Computed values

We ran MACE-MPA-0 (machine-learned potential) on Nb₅Cu in Cmmm and found that its enthalpy of formation is 0.04 eV per atom.

We ran HSE06 on rock-salt InN in Fm-3m (-0.5% uniaxial strain along [111]) and found that its calculated energy gap is 1.06 eV. When unstrained InN (P63mc) is measured, the band gap is 0.69 eV.